Mg$_5$Pt$_6$Sc [Cmmm, #65] was studied in DFT-r2SCAN, where its ε$_2$ at 3 eV excluding the intraband (Drude) term equals 9.7 and its ε$_2$ at 5 eV excluding the intraband (Drude) term equals 6.3.
CoGa$_2$Rh [P4/mmm, #123] was studied in DFT-r2SCAN, where its ε$_1$ at 633 nm equals 1.8 and its optical dielectric constant (imaginary part, 633 nm) equals 16.
Ca$_3$Mg$_4$O$_{24}$Si$_8$Sr [P2, #3] was studied in r2SCAN+SOC, where its valence-band spin splitting equals 0.00 meV and its conduction band spin-splitting energy equals 0.00 meV.
Al$_2$InY$_2$ [Cmmm, #65] was studied in DFT-r2SCAN, where its reflectance trough wavelength equals 520 nm and its reflectivity at the dip wavelength equals 51 %.
Within DFT-r2SCAN, F$_5$Ge$_4$O$_{29}$Y$_{14}$ [P1, #1] is found to have a mean atomic volume of 13.9 Å3/atom.
Within DFT-r2SCAN, HfN$_3$Sc$_2$ [P-3m1, #164] is found to have a mean Bader effective charge Q$_B$ of Sc of 1.82 e, a mean Bader effective charge Q$_B$ of Hf of 2.18 e and a mean Bader effective charge Q$_B$ of N of -1.94 e.
Within r2SCAN+rVV10, C$_6$H$_{12}$O$_2$N$_2$ [P-1, #2] is found to have a C 2p electron count per atom (filled states) of 2.7, an occupied C 2p band center relative to the valence band maximum of -4.36 eV, a H 1s electron count per atom (filled states) of 0.7, an occupied H 1s band center relative to the valence band maximum of -5.10 eV, an O 2p electron count per atom (filled states) of 4.7 and an occupied O 2p band center relative to the valence band maximum of -2.46 eV.
Mn$_3$Sc$_2$Si [C2, #5] was studied in DFT-r2SCAN, where its g(E$_F$) equals 0.77 per eV per atom.